Formula, Symmetry, Method, Result
copper mercury oxide (Cu2HgO4), I41/amd, HSE06 hybrid DFT, optical permittivity ε_opt 6.35; refraction index 2.52; birefringence Δn 0.777; R (below Eg) 0.187; electronic dipole polarizability 13.3 Å³ per formula unit
sodium copper fluoride (Na2CuF4), P21/c, r2SCAN and HSE06, optical permittivity ε_opt 2.02; ionic contribution to the dielectric constant 3.66; refraction index 1.42; birefringence Δn 0.048; R (below Eg) 0.030; electronic dipole polarizability 5.07 Å³ per formula unit